Computed values

| crystal | symmetry | case | method | remark | result |
|---|---|---|---|---|---|
| the aqueous cleavage of the Si-N bond of Si(NHSiH3)2(NH2)-NH2 (a cluster model of silicon nitride) by two HF | - | 3 further explicit waters, etchant at 1 mol/L, its parts already together, associative path | ωB97M-V/SMD//B3LYP-D4 | this method missed its lab check; ωB97M-V's Si-N barriers are far below those from measured etch rates | Gibbs energy barrier at 25 °C (largest rise from the reactants or any minimum reached first) 34.3 kJ/mol; log10 of the Eyring rate per bond in s⁻¹ (25 °C, 1 mol/L of preassociated etchant) 6.8 |
| a-SiOₓ (x = 1.5, Si₄₄O₆₆ model) | - | reaction Si-Si + H2 → Si-H + H-Si of one molecule with one Si-Si bond, representative site, Si–Si bond 2.34 Å, attacked Si bound to 2 O and 2 Si, leaving Si bound to 4 Si at 96°, 97° and 104° to the bond | r2SCAN+rVV10 | the glass is a bond-switching model; other bonds change too | zero-point correction to the transition-state energy (relative to the free gas and the empty glass) 0.08 eV |
| one Br atom + pristine 1L-MoS₂ (1H phase, no substrate) | - | - | RPBE-D3(0) on r2SCAN+rVV10 geometries | barely checked against measurements | binding energy (at its deepest site, against the free atom, positive if bound) 0.72 eV; energy relative to ½ Br2 (at its deepest site) 0.40 eV |
| 2H-MoS₂ | P6₃/mmc, #194 | (C_S–Se_S) defect complex, 2H polytype, at the measured lattice, charge 0, C3v symmetry, local vibrational mode: the 3rd highest of 3, mostly of atoms other than the defect's C, 2-fold degenerate, in a phonon gap | r²SCAN | its lab check passed, but had no case like this | harmonic wavenumber 248 cm-1; harmonic wavenumber (from the fewer displacements used to compare functionals) 250 cm-1; harmonic wavenumber (¹³C in place of ¹²C at the defect's C) 248 cm-1 |
| sinoite (N₂OSi₂) | - | (B_Si–O_N) defect complex, charge +1, spin 1/2, about C1 symmetry, nucleus: O with 2 Si at 1.65 Å, part of the defect, 2.98 Å from the atom with the most spin | HSE06 | - | principal ¹⁷O hyperfine value (smallest in size) 0.08 MHz; principal ¹⁷O hyperfine value (middle in size) 1.03 MHz; principal ¹⁷O hyperfine value (largest in size) 1.17 MHz; core-polarization part of the isotropic ¹⁷O hyperfine coupling 0.06 MHz |
| ZrO₂ in the antipolar Pbca structure, dual-substituted on the cation sublattice with 6.25% La and 3.12% W | - | 0 GPa, Zr₂₉La₂WO₆₄ quasirandom supercell, single configuration | r2SCAN+rVV10 | - | effective coordination number of La 6.9; mean bond length of La 2.384 Å; effective coordination number of Zr 6.7; mean bond length of Zr 2.151 Å; effective coordination number of W 6.5; mean bond length of W 1.979 Å |
| Si(100)-2×1 slab with one NH₂ on every dimer atom on one side of the row and one H on every dimer atom on the other | - | reaction N-H* + AlCl3 → N-AlCl2* + HCl (first ligand exchange), A_cell = 1.18 nm² | r2SCAN+rVV10 | this method missed its lab check on barriers; the saddle may be that of another motion | activation barrier (from the adsorbed state) 0.96 eV; transition-state energy (relative to the separated reactants) -1.16 eV; reverse barrier (from an intermediate) 0.33 eV; overall barrier (largest rise from any state to a later one, desorption included) 1.33 eV |
| bare Ge(100), with buckled dimers (p(2×2)) | - | surface Ge atom (bonded to 3 Ge, and to C of the adsorbate; 0.7 Å below the adsorbate-free surface's top heavy atom) beside intact adsorbed CO, coverage 0.78 per nm² | r2SCAN+rVV10 | - | shortest bond length Ge-Ge 2.50 Å; longest bond length Ge-Ge 2.60 Å; bond length Ge-C (to the adsorbate) 1.96 Å |
| In-Ga-Zn oxide (amorphous, 2:3:1 metal atomic ratio) | - | In atom (with a share of the trapped electrons; neighbours O at 2.17, 2.20 and 2.29 Å; nearest metal In at 2.92 Å; 4.08 Å from the defect) at an O vacancy holding one H (charge -1; as H on metal; the missing O was bonded to 2 In and 2 Ga; nearest metals Ga at 1.8 Å, In at 2.4 Å, Ga at 2.5 Å, In at 3.1 Å and In at 3.3 Å) | LAK on r2SCAN geometries | such values missed their lab check, which had only other elements; a learned potential made the glass; it may ionize in a larger cell; metals trap two of the electrons, and in HSE06 such forms are almost never as stable as charge +1 | quadrupole coupling C_Q of ¹¹⁵In -334 MHz; field-gradient asymmetry η 0.52 |
| Ru(0001) slab with an ordered (2×2) overlayer of O adatoms in threefold hcp positions (¼ monolayer) | - | N atom (bonded to C and Mo, and to 2 Ru of the surface) of intact adsorbed Mo(NtBu)2(NMe2)2, θ = 0.57 nm⁻² | r2SCAN+rVV10 | - | bond length N-C 1.52 Å; bond length N-Mo 1.98 Å; shortest bond length N-Ru (to the surface) 2.24 Å; longest bond length N-Ru (to the surface) 2.25 Å; height above the adsorbate-free surface's top heavy atom 0.9 Å |
| amorphous Ga-Zn oxide (Ga:Zn = 2:1) | - | Ga atom (bonded to 4 O; 3.85 Å from the defect) at an O vacancy (charge 0; the missing O was bonded to 3 Ga; nearest metals Ga at 1.3 Å, Ga at 1.8 Å, Ga at 2.9 Å, Zn at 3.4 Å and Ga at 3.5 Å) | LAK on r2SCAN geometries | such values missed their lab check; a learned potential made the glass; includes a lasting rearrangement of the glass | quadrupole coupling C_Q of ⁷¹Ga 21.3 MHz |
| initially bare anatase TiO2(001), after adsorbing 10.9 HF per nm² | - | reaction HF(g) → HF(surface, split or whole), 1.28 nm² cell | HSE06//r2SCAN+rVV10 | not checked against measurements; a rebuilt layer, which a real surface needn't reach; the starting surface has a lower form | mean reaction energy (from zero up to this coverage) -1.28 eV; mean reaction energy (from 7.0 per nm² up to this coverage) -0.93 eV |
| α-cristobalite SiO₂(101) with a single-silanol density of 4.9 nm⁻² | - | band of the Si-O stretch of OH bonded to Si (mixed with the bend of OH bonded to Si; motion of the slab's own bonds; the lower in wavenumber of 2 such; 2 modes per cell) at the reacting site before the step O-MoCl4* + BEt3 → O-MoEtCl3* + BEt2Cl (earlier: MoCl5 binds at O-H and loses Cl as HCl), 1.6 nm² per periodic cell | r2SCAN+rVV10 | - | mean length of the stretching bonds 1.627 Å; Cartesian force constant between the bond's two atoms (along the bond) 26.6 eV/Å²; share of the named motion in the band 54 % |
| nitrided SiO₂/Si(001) | - | added P atom (bonded to 3 O at 1.63 to 1.64 Å; 5.9 Å into the amorphous SiO2 from the interface) at a Si dangling bond (backed by three O) with P in place of the Si (charge 0; 5.9 Å into the amorphous SiO2 from the interface) in a stack | PBEsol ΔSCF on HSE06 geometries | atoms' shifts narrowly missed their lab check; one small model of the interface; a final state kept from drawing electrons into an empty level | core-level P 2p3/2 binding energy (from the valence band maximum of Si, calibrated to one measured line) 133.10 eV |
| (0001) face of beta-Si₃N₄ bearing 6.0 NH₂ and 6.0 NH species per square nanometre | - | adsorbed product of the step N-Ta(NtBu)(NEt2)2* + NH3 → N-Ta(NtBu)(NH2)(NEt2)* + HNEt2 (earlier: Ta(NtBu)(NEt2)3 binds at N-H and loses NEt2 as HNEt2), θ = 0.67 nm⁻² | r2SCAN on r2SCAN+rVV10 geometries | the product may have lower forms | shift of the vacuum level by the adsorbate (relative to the adsorbate-free surface) 0.05 eV |
| NV | P-6m2, #187 | vacancy-mediated hafnium diffusion, substitutional on the V site, paired with a V vacancy, chemical potentials limited by the elemental phases or spontaneous vacancy formation, competing compounds neglected | r²SCAN | this method missed its lab check; a structure wasn't relaxed in its final electronic state; diffusion in real samples may be far faster | activation energy of diffusion with equilibrium vacancies (V-rich) 6.45 eV; activation energy of diffusion with equilibrium vacancies (N-rich) 3.74 eV |
| Sc₂O₃ in non-crystalline form | - | one H2 molecule, at one cell's bottleneck, in a ring of 3 Sc and 3 O atoms, centred 1.83 Å from the nearest atom of the undisturbed glass, closest contact H to O 1.87 Å, at the transition state | r2SCAN+rVV10 | a learned potential made the glass; bonds of the glass change; for the intact gas, which may also react with the glass | harmonic wavenumber of the guest with the glass held still (highest mode) 4220 cm-1; harmonic wavenumber of the guest with the glass held still (2nd highest mode) 1120 cm-1; harmonic wavenumber of the guest with the glass held still (3rd highest mode) 980 cm-1; harmonic wavenumber of the guest with the glass held still (4th highest mode) 850 cm-1; harmonic wavenumber of the guest with the glass held still (5th highest mode) 540 cm-1 |
| alpha-Al₂O₃ | R-3c, #167 | (Ca_Al–V_O) defect complex, lowest-energy configuration for each charge state | HSE06 | not checked against measurements | lowest principal value of the elastic dipole (positive if it expands the crystal) (charge +1, Fermi level at the valence band top) 10.0 eV; middle principal value of the elastic dipole (positive if it expands the crystal) (charge +1, Fermi level at the valence band top) 15.6 eV; highest principal value of the elastic dipole (positive if it expands the crystal) (charge +1, Fermi level at the valence band top) 20.6 eV |
| H interstitial in amorphous In-Si-Zn-O (In:Si:Zn = 3:1:2) | - | - | HSE06 (relaxed in HSE06) | a learned potential made the glass; not checked against measurements; the RPA puts such levels lower in energy; some of its traps are shallow in r2SCAN, and may ionise in a larger cell | standard deviation over sites of the transition level (+1/-1) 0.26 eV; standard deviation over sites of the transition level (+1/-1, after any downhill hop at each charge) 0.25 eV |
| threefold-coordinated Ge atom bonded to three Si atoms near the interface of strain-relaxed Si₀.₇₅Ge₀.₂₅(001) with SiO₂ | - | 0.5 Å into the Si0.75Ge0.25 from interface 2, total charge 0, reaction: Ge-H → bare Ge + H in a nearby bond | HISS | one path at one site in one model; more than one step, with one saddle converged; the same calculation in HSE06 missed its lab check | forward barrier 2.61 eV |
| In-Ga-Zn oxide (amorphous, 1:2:1 metal atomic ratio) | - | In atom (bonded to 6 O at 2.07 to 2.50 Å), defect-free, melt-quenched sample 6 | r²SCAN | such values missed their lab check, which had only other elements; a learned potential made the glass | quadrupole coupling C_Q of ¹¹⁵In 382 MHz; field-gradient asymmetry η 0.64 |
| InGaZnO₄ quenched into the amorphous state at 3 K ps⁻¹ | - | Ga atom (bonded to 5 O; to 4 O without the defect; 3.79 Å from the defect) at an O vacancy holding two H (charge +2; as one H on metal and a hydroxyl; the missing O was bonded to 2 In and 2 Zn; nearest metals In at 2.1 Å, In at 2.1 Å, Zn at 2.2 Å, Zn at 2.5 Å and Ga at 3.4 Å) | HSE06 on r2SCAN geometries | such values missed their lab check; a learned potential made the glass | quadrupole coupling C_Q of ⁷¹Ga 26.8 MHz |
| monoclinic Ga₂O₃ | - | (Li_Ga–Si_Ga) defect complex, charge +1, spin 1, on the Ga site with 4 O at a mean 1.84 Å and the Ga site with 4 O at a mean 1.84 Å, about C1 symmetry, nucleus: Ga with 4 O at 1.82 to 1.90 Å, 3.52 Å from the atom with the most spin | r2SCAN on HSE06 geometries | - | quadrupole coupling eQVzz/h of ⁶⁹Ga -22.5 MHz; net spin on the atom (in its Voronoi cell) -0.007 electrons |
| Al₃V | I4/mmm, #139 | D0₂₂-type, [010] shear on (001), only the resolved shear stress nonzero | r²SCAN | - | strain energy (at 1.4% shear strain) 1.0 meV/atom; strain energy (at 3.5% shear strain) 6.4 meV/atom; strain energy (at 7% shear strain) 25.1 meV/atom; strain energy (at 10.5% shear strain) 55.3 meV/atom; strain energy (at 14% shear strain) 95.4 meV/atom; strain energy (at 17.5% shear strain) 143.8 meV/atom |
| reaction Rh(CH2CHCHCH2)(Cp)* → Rh(cyclo[CCHCHCHCH])(CH2CHCHCH2)* + H* on Rh(211) precovered with 7.9 NH per nm² | - | slab cell with a surface area of 1.78 nm² | optB88-vdW//rev-vdW-DF2 | the same calculation in rev-vdW-DF2 missed its lab check on clean surfaces' barriers; it binds differently on the clean surface | energy of the transition state less that on the clean surface, both relative to the gas 2.93 eV |
| baddeleyite (O₂Zr) | - | (Nb_Zr–V_O) defect complex, lowest-energy configuration for each charge state | DD-r2SCAN | not checked against measurements | transition level above valence band (0/-1) 4.92 eV; pressure coefficient of the transition level's height above the valence band (0/-1) 25 meV/GPa; pressure coefficient of the transition level's depth below the conduction band (0/-1) -23 meV/GPa |
| RuTi | Pm-3m | Ag migration by the vacancy mechanism, on Ru's site, paired with a vacancy of Ru | PBEsol on r2SCAN geometries | not checked against measurements | solute-vacancy binding energy (positive if they attract) 0.07 eV |
| pristine Al(100) after an uptake of 3.1 F atoms nm⁻² | - | recoil ejection of F from the surface, fluorine at the very top of the slab, attached through 1 F–Al bond, recoiling perpendicularly outward, 0 K, 1.27 nm² cell | r2SCAN molecular dynamics | this method missed its lab check on differences between elements' cohesive energies | threshold recoil energy 8.03 eV; ratio of the threshold recoil energy to the frozen-atom removal energy 1.14 |
| the reaction Ti(CH3)2Cp2* → Ti(CH3)2(Cp)* + (Cp)* on N/Ti-terminated TiN(100) | - | - | r2SCAN+rVV10//rev-vdW-DF2 | the same calculation in rev-vdW-DF2 missed its lab check; DFT didn't follow the whole path | activation barrier from the adsorbed reactant 1.15 eV; energy of the transition state relative to the gas-phase reactant 0.08 eV |
| substitutional aluminum on the silicon site in the vicinity of the polar-face 4H-SiC/SiO₂ interface | - | 1.3 Å into the amorphous SiO2 from interface 2, the C face, (000-1), of 4H-SiC against SiO2, at a site bonded to 1 C + 3 O | r²SCAN | one site in one model; one charge is only metastable; the same calculation in HSE06 missed its lab check | transition level above valence band of 4H-SiC (+1/0) -0.46 eV |
| gaseous Ru(CO)(CNMe) | - | name: carbonyl(methyl isocyanide)ruthenium | binary-encounter-Bethe (BEB) theory on G0W0 levels//ωB97X-D3(BJ) | not checked against measurements; a ground state's spin is unsure | electron-impact ionization rate coefficient (Maxwellian electrons, kT = 2 eV) 2e-15 m³/s; electron-impact ionization rate coefficient (Maxwellian electrons, kT = 3 eV) 9.3e-15 m³/s; electron-impact ionization rate coefficient (Maxwellian electrons, kT = 5 eV) 4e-14 m³/s; electron-impact ionization rate coefficient (Maxwellian electrons, kT = 10 eV) 1.6e-13 m³/s |
| amorphous indium zinc oxide with an atomic In:Zn ratio of 2:1 | - | O atom (bonded to 3 In and 1 Zn at 1.93 to 2.31 Å), defect-free, melt-quenched sample 8 | r²SCAN | such values missed their lab check; a learned potential made the glass | quadrupole coupling C_Q of ¹⁷O -1.58 MHz; field-gradient asymmetry η 0.52 |